Simulation summary

Ru₃Ni (Pmmm, No. 47), (110) slab, 6.5 Å film by DFT (PBEsol) => mean nearest-neighbour distance 2.542 Å, slab thickness between the outermost nuclei 4.204 Å, shortest interatomic distance d_min 2.515 Å
RuCoGeSi (P2₁, No. 4), (100) slab, 9.2 Å film by DFT (PBEsol) => mean nearest-neighbour distance 2.318 Å, slab thickness between the outermost nuclei 8.254 Å, shortest interatomic distance d_min 2.263 Å
α-cristobalite germania, (001) slab, 5.4 Å film by DFT (PBEsol) => mean nearest-neighbour distance 1.722 Å, slab thickness between the outermost nuclei 4.987 Å, shortest interatomic distance d_min 1.655 Å
Ga2AlN3 (Immm), (010) surface, 6.2 Å film by DFT (PBEsol) => mean nearest-neighbour distance 2.053 Å, slab thickness between the outermost nuclei 4.210 Å, shortest interatomic distance d_min 1.983 Å
BaNCSCl (P21/m), (010) surface, 6.9 Å film by DFT (PBEsol) => mean nearest-neighbour distance 1.960 Å, slab thickness between the outermost nuclei 5.171 Å, shortest interatomic distance d_min 1.184 Å
rock-salt scandium bismuthide, (001) slab, 18.0 Å film by DFT (PBEsol) => mean nearest-neighbour distance 2.939 Å, slab thickness between the outermost nuclei 15.20 Å, shortest interatomic distance d_min 2.877 Å
HfZrN₂ (P6̄m2, No. 187), (112̄0) slab, 7.9 Å film by DFT (PBE) => mean nearest-neighbour distance 2.169 Å, slab thickness between the outermost nuclei 6.329 Å, shortest interatomic distance d_min 2.073 Å
D024 HfPd3 (P63/mmc), (0001) surface, 16.3 Å film by DFT (PBE) => mean nearest-neighbour distance 2.756 Å, slab thickness between the outermost nuclei 13.93 Å, shortest interatomic distance d_min 2.711 Å
Al3Zn (Pm-3m), (111) surface, 9.3 Å film by DFT (PBE) => mean nearest-neighbour distance 2.809 Å, slab thickness between the outermost nuclei 6.934 Å, shortest interatomic distance d_min 2.789 Å
ZnTlGaO4 (R3m), (11-20) surface, 5.1 Å film by DFT (PBEsol) => mean nearest-neighbour distance 1.944 Å, slab thickness between the outermost nuclei 3.884 Å, shortest interatomic distance d_min 1.852 Å
Hf₂TiN₃ (Immm, No. 71), (001) slab, 4.7 Å film by DFT (PBEsol) => mean nearest-neighbour distance 2.143 Å, slab thickness between the outermost nuclei 2.955 Å, shortest interatomic distance d_min 2.134 Å
alpha-Ga2O3 (R-3c), (0001) surface, 9.0 Å film by DFT (PBEsol) => mean nearest-neighbour distance 1.877 Å, slab thickness between the outermost nuclei 6.844 Å, shortest interatomic distance d_min 1.779 Å
NbN, (11-20) film, about 9 Å thick, with Zr for the outermost Nb by DFT (PBE) => mean nearest-neighbour distance 2.181 Å, distance between the outermost atomic planes 7.435 Å, dNN between a substituted site and the rest of the film 2.119 Å
InAl4P3As2 (R3m), (11-20) surface, 6.0 Å film by DFT (PBE) => mean nearest-neighbour distance 2.395 Å, slab thickness between the outermost nuclei 4.700 Å, shortest interatomic distance d_min 2.329 Å
CdZnO₂ (P3m1, No. 156), (112̄0) slab, 6.9 Å film by DFT (PBE) => mean nearest-neighbour distance 1.987 Å, slab thickness between the outermost nuclei 5.471 Å, shortest interatomic distance d_min 1.886 Å
Mg₃NiC₄ (Immm, No. 71), (010) slab, 8.6 Å film by DFT (PBEsol) => mean nearest-neighbour distance 1.708 Å, slab thickness between the outermost nuclei 7.881 Å, shortest interatomic distance d_min 1.283 Å
Al₅P₄As (Imm2, No. 44), (100) slab, 3.9 Å film by r2SCAN meta-GGA => mean nearest-neighbour distance 2.293 Å, slab thickness between the outermost nuclei 2.689 Å, shortest interatomic distance d_min 2.279 Å
WNi₄ (I4/m, No. 87), (110) slab, 8.0 Å film by DFT (PBEsol) => mean nearest-neighbour distance 2.451 Å, slab thickness between the outermost nuclei 6.992 Å, shortest interatomic distance d_min 2.437 Å
In₄GaSb₅ (I4̄m2, No. 119), (100) slab, 9.3 Å film by r2SCAN meta-GGA => mean nearest-neighbour distance 2.776 Å, slab thickness between the outermost nuclei 7.644 Å, shortest interatomic distance d_min 2.644 Å
WMoC (P3m1, No. 156), (112̄0) slab, 4.6 Å film by DFT (PBEsol) => mean nearest-neighbour distance 2.049 Å, slab thickness between the outermost nuclei 3.217 Å, shortest interatomic distance d_min 2.014 Å
BaSrO₂ (R3̄m, No. 166), (112̄0) slab, 9.6 Å film by DFT (PBE) => mean nearest-neighbour distance 2.512 Å, slab thickness between the outermost nuclei 7.651 Å, shortest interatomic distance d_min 2.457 Å
calcium disilicide, (112̄0) surface slab, about 10 Å thick, with Ba for the outermost Ca by DFT (PBE) => mean nearest-neighbour distance 2.620 Å, distance between the outermost atomic planes 8.757 Å, dNN between a substituted site and the rest of the film 3.321 Å
Cd₃Hg₂S₃Se₂ (R3m, No. 160), (112̄0) slab, 8.6 Å film by r2SCAN meta-GGA => mean nearest-neighbour distance 2.514 Å, slab thickness between the outermost nuclei 7.085 Å, shortest interatomic distance d_min 2.465 Å
rock-salt indium nitride, (110) slab, 9.9 Å film by DFT (PBEsol) => mean nearest-neighbour distance 2.242 Å, slab thickness between the outermost nuclei 8.133 Å, shortest interatomic distance d_min 2.187 Å
TiMoN₂ (P3̄m1, No. 164), (101̄0) slab, 12.3 Å film by DFT (PBEsol) => mean nearest-neighbour distance 2.039 Å, slab thickness between the outermost nuclei 10.78 Å, shortest interatomic distance d_min 1.927 Å
NiAl₇ (P6̄m2, No. 187), (112̄0) slab, 7.1 Å film by DFT (PBEsol) => mean nearest-neighbour distance 2.596 Å, slab thickness between the outermost nuclei 5.656 Å, shortest interatomic distance d_min 2.316 Å
Ga₄Te₃Se, ultrathin sheet by DFT (PBEsol) => mean nearest-neighbour distance 2.517 Å, distance between the outermost atomic planes 5.044 Å, cell length a 3.985 Å, lattice parameter b 6.875 Å, mean bond length at the Te site for 3-fold coordination 2.650 Å, mean bond length at the Se site for 3-fold coordination 2.507 Å
TaNbO5 (Cm), (010) surface, 7.7 Å film by DFT (PBE) => mean nearest-neighbour distance 1.868 Å, slab thickness between the outermost nuclei 6.318 Å, shortest interatomic distance d_min 1.825 Å
rock-salt ZrC (Fm-3m), (110) surface, 11.6 Å film by DFT (PBEsol) => mean nearest-neighbour distance 2.268 Å, slab thickness between the outermost nuclei 9.745 Å, shortest interatomic distance d_min 2.189 Å
Hf₂CN (Pmmn, No. 59), (010) slab, 4.6 Å film by DFT (PBE) => mean nearest-neighbour distance 2.204 Å, slab thickness between the outermost nuclei 2.352 Å, shortest interatomic distance d_min 2.165 Å
TiVC₂ (P4/mmm, No. 123), (110) slab, 12.6 Å film by DFT (PBEsol) => mean nearest-neighbour distance 2.051 Å, slab thickness between the outermost nuclei 10.61 Å, shortest interatomic distance d_min 1.922 Å
CuPt-ordered GaAlAs₂, (112̄0) slab, 10.0 Å film by DFT-LDA => mean nearest-neighbour distance 2.425 Å, slab thickness between the outermost nuclei 8.428 Å, shortest interatomic distance d_min 2.404 Å